Calculated properties

HISS gives YScAl₄ (space group F-43m) a density of electronic states g(E) within roughly 0.2 eV on either side of the Fermi level of 0.462 states/eV per atom, a G_VRH of 71.41 GPa, a VRH Young's modulus of 169.8 GPa, a C11 of 200.7 GPa, a C12 of 36.18 GPa and a C44 of 64.96 GPa. DFT-LDA gives B2PAs (space group P-4m2) (at 4 GPa) a theoretical direct gap E_g,dir of 1.269 eV. BEEF-vdW gives HfTh₂O₃I₆ (space group Cm) a B_0 of 31 GPa. DFT (PBEsol) predicts that Ge3Sn (space group P-4m2) has a density of electronic states g(E) within roughly 0.2 eV on either side of the Fermi level of 0.060 states/eV per atom.